Computed values

| Crystal | System | Functional | Remark | W share of the CB edge [%] | Minority-spin CBM minus majority-spin CBM [eV] |
|---|---|---|---|---|---|
| rutile GeO2 (P42/mnm) with a 2.08% W fraction on the Ge sublattice (7.5×10²⁰ cm⁻³) | neutral dopant array, unrelaxed cell (undoped r2SCAN lattice), site symmetry mmm, SOC off | LAK on r²SCAN geometries | not checked against measurements; another form is close in energy, and other methods may prefer it | 0.3 | 0.010 |